initially clean m-HfO2(-111) carrying 0.8 added HF per nm², recoil ejection of F from the surface, kick along the outward normal to the F atom, which has 2 F-Hf bonds to the surface and lies 0.81 Å below the highest atom, 1.31 nm² cell at 0 K
functional: DFT (r2SCAN)
remark: not checked against measurements
energy cost of removing a neutral fluorine atom with all atomic positions fixed: 7.50 eV

gaseous MoO2Cl2(AsH3), name: (arsine)dichlorodioxomolybdenum
functional: binary-encounter-Bethe (BEB) theory on G0W0 levels//ωB97X-D3(BJ)
remark: not checked against measurements
total electron-impact ionization cross section Q_ion(100 eV): 18.4 Å²
total electron-impact ionization cross section Q_ion(200 eV): 14.7 Å²
total electron-impact ionization cross section Q_ion(500 eV): 8.66 Å²
total electron-impact ionization cross section Q_ion(1000 eV): 5.26 Å²

amorphous InGaZnO4 with 6.9 OH per nm², C atom (in C2H7GaNO; bonded to 3 H and N; one of 2 alike) of the adsorbed product of the step O-Ga(NMe2)2* + H2O → O-Ga(NMe2)(OH)* + HNMe2 (earlier: Ga(NMe2)3 monomer binds at O-H and loses NMe2 as HNMe2), coverage 0.86 per nm²
functional: r2SCAN on r2SCAN+rVV10 geometries
remark: one small patch, and a learned potential made the glass; the surface is metastable, as it has a lower form; the product may have lower forms
atoms-in-molecules (AIM) charge on C in the ground state: 0.30 e
atoms-in-molecules (AIM) charge on C with the core vacancy present and its charge counted: -0.80 e
gain in QTAIM electron population of the adsorbate due to the core hole (exaggerates the charge transfer): 0.16
full span of initial-state C 1s XPS shifts within the set of like atoms (highest − lowest): 0.09 eV

Cu [Fm-3m], ordered alloy formed by replacing 1 out of every 16 Cu atoms with Si, neutral Cu15Si cell of symmetry Im-3m
functional: DFT (r2SCAN)
remark: good to about 1 Å³
solute-induced change in volume ΔV per atom of silicon, referenced to the pure matrix: 0.6 Å³

a-In-Zn-O (cation ratio In:Zn = 1:5), Zn atom (bonded to 4 O; 2.49 Å from the defect) at interstitial H (charge +1; as a hydroxyl; nearest metals Zn at 2.3 Å, Zn at 2.4 Å, Zn at 2.5 Å, Zn at 2.5 Å and Zn at 2.8 Å)
functional: DFT (r2SCAN)
remark: not checked against measurements; a learned potential made the glass; without the cell's charged background, about 0.2 eV higher per unit of positive charge; with the core hole its sign may differ
initial-state contribution to the Zn 1s binding energy shift from the average over Zn atoms in the defect-free film: 0.19 eV
Zn 1s BE shift (initial state only, same atom, defective minus pristine): 0.18 eV

gas-phase abstraction Ti(N(CH3)2)2Cl2 + SiCl3 → Ti(N(CH3)2)2Cl + SiCl4
functional: ωB97X-D3(BJ)
q_Ti (Hirshfeld, product 1): 0.46 e
new Si–Cl bond length in the second product: 2.02 Å
Mayer bond order between the newly bonded Si and Cl atoms in the second product: 1.25
Hirshfeld charge of the silicon atom in the second product: 0.34 e

GaN, Mn at the Ga position adjacent to F at the N position (MnGa–FN), charge +1, spin 5/2, about Cs symmetry, nucleus: Ga with 4 N at 1.92 to 1.96 Å, 3.08 Å from the atom with the most spin, mean of 2 alike
functional: PBEsol on HSE06 geometries
remark: the isotropic part lacks core polarization
isotropic hyperfine parameter a(⁶⁹Ga): 8.14 MHz
b(⁶⁹Ga) (axial hf term, A∥ = a + 2b): 0.74 MHz

a-In-Zn-O (cation ratio In:Zn = 5:1), Zn atom (bonded to 4 O; 2.39 Å from the defect) (the lower in coupling of 2 such) at interstitial H (charge -1; as a hydroxyl; nearest metals Zn at 2.4 Å, Zn at 2.4 Å, Zn at 2.5 Å, In at 2.5 Å and In at 3.1 Å)
functional: DFT (r2SCAN)
remark: such values missed their lab check; a learned potential made the glass; metals trap two of the electrons, and in HSE06 such forms are almost never as stable as charge +1; includes a lasting rearrangement of the glass
nuclear quadrupole coupling constant C_Q of ⁶⁷Zn: -18.1 MHz
quadrupole asymmetry parameter η: 0.48